Simulation summary

| Formula | Case | Method | Remark | Vertical level above valence band of 4H-SiC (charge +1 to 0) [eV] | Relaxation energy after the vertical transition (charge +1 to 0) [eV] | Mass-weighted displacement ΔQ between the charge states (+1/0) [amu^½ Å] |
|---|---|---|---|---|---|---|
| O vacancy defect near the polar-face SiO2/4H-SiC interface, model no. 3 | 0.8 Å into the amorphous SiO2 from interface 1, the Si face, (0001), of 4H-SiC against SiO2, at a site bonded to 2 Si | HSE06 hybrid DFT | one site in one model; one charge is only metastable; this method missed its lab check; includes rebonding | 2.63 | 3.72 | 10.1 |